First-principles data

| formula | symmetry | case | theory | cell volume per atom [Å³ per atom] |
|---|---|---|---|---|
| Co2NbWO8 | C2/m | - | PBE+U | 13.0 |
| rhombohedral ordered Sc0.75In0.25N | R-3m, no. 166 | [0001] axis strained uniaxially by -4.5% | PBEsol | 11.2 |